Task: estimate the RPBE on rescaled r2SCAN geometries result for one N atom captured by the W monovacancy in W$_{2}$C [P$\bar{3}$1m] (N coordinated by 5 W and 2 C) (remark: not checked against measurements; the lowest interstitial has a host atom off its site, which may take a high barrier to reach; in the undisturbed crystal it would dissolve less, bind to vacancies more strongly and perhaps move faster).
Answer: binding energy of interstitial N to the vacancy (positive if they attract, without zero-point energy) 0.98 eV and binding energy of interstitial N to the vacancy (positive if they attract, with zero-point energy from r2SCAN) 0.97 eV

Q: What does PBEsol on rescaled r2SCAN geometries give for N trapped at a vacancy of V in V2AlC [P63/mmc] (N next to 3 Al and 2 V) (remark: not checked against measurements)?
A: The binding energy of interstitial N to the vacancy (positive if they attract, without zero-point energy) is 0.14 eV and the binding energy of interstitial N to the vacancy (positive if they attract, with zero-point energy from r2SCAN) is 0.14 eV.